Simulation summary

PET-OMat-S (machine-learned potential) predicts that trigonal Ta2Nb2CN (#156) (remark: without LO-TO splitting) has a highest-frequency Γ mode without LO–TO splitting of 619 cm^-1.
GGA-PBEsol predicts that rhombohedral Hf2V3Pt (#166) (remark: without LO-TO splitting) has a highest-frequency Γ mode without LO–TO splitting of 335 cm^-1.